Calculated properties

Q: What does r²SCAN+rVV10 give for an isolated slab with 6 metal-atom layers built from bulk antipolar Pbca HfO₂ in the (010) orientation (indexed with a = 10.0 Å, b = 5.2 Å, c = 5.0 Å, clean slab biaxially strained by -1.5%) (remark: not checked against measurements)?
A: The in-plane stress along the cell's 4.97 Å edge (of the equally strained bulk crystal, positive if tensile) is -6.72 GPa, the in-plane stress perpendicular to the cell's 4.97 Å edge (of the equally strained bulk crystal, positive if tensile) is -6.14 GPa, the in-plane shear stress magnitude along the cell's 4.97 Å edge (of the equally strained bulk crystal) is 0.01 GPa, the surface stress along the cell's 4.97 Å edge (positive if tensile) is 1.33 N/m, the surface stress perpendicular to the cell's 4.97 Å edge (positive if tensile) is -0.39 N/m and the magnitude of the shear surface stress along the cell's 4.97 Å edge is 0.00 N/m.